PBEsol on r2SCAN+rVV10 geometries predicts that a shorted metal-ferroelectric-metal structure of Pca2_1 Hf0.5Zr0.5O2(001) with Zr-terminated ZrN(111) as top and bottom electrodes (thickness: 8 cation planes, alloy: ordered, electrodes: ZrN (B1) strained to the film, model: abrupt single-domain, P reference: cubic fluorite) (remark: the same calculation in r2SCAN+rVV10 missed its lab check; the electrode is strained by up to 6.7%; a band edge is near the Fermi level in r2SCAN+rVV10, so carriers may spill into the film; includes any change in the interface's bonding) has a change in electron barrier height on polarisation reversal (pointing away from the electrode minus towards it) of 0.54 eV. B2GP-PLYP-D3(BJ)//ωB97X-D3(BJ) gives the gas-phase dissociative ionization e⁻ + Si(SiMe3)F3 → SiF3⁺ + SiMe3 + 2 e⁻ (remark: not checked against measurements) a thermochemical threshold at 0 K of 12.81 eV. r2SCAN + Landauer transport predicts that interstitial O at the Σ3 (112)[1-10] symmetric tilt grain boundary in fluorite CoSi2 (areal solute density 0.96 atoms/nm²) (remark: this method missed its lab check on pure metals' clean boundaries; may not be converged) has a ΔRA relative to the clean boundary of 0.19 fΩ m², an area-normalized resistance of 1.90 fΩ m², a mean electron reflection probability of 60.6 % and a ballistic Landauer conductance per unit area of 0.3192 ×10¹⁵ S/m². rev-vdW-DF2 gives the band of the O-H stretch of hydrogen-bonded OH bonded to two Hf (one mode per cell) at the reacting site after the step O-H* + HfCl4 → O-HfCl3* + HCl on hydroxylated monoclinic HfO2(-111), with 2.3 terminal OH and 2.3 bridging OH per nm² (1.3 nm² cell) (remark: the product may have lower forms) an average interatomic distance in the bonds that stretch of 1.016 angstrom.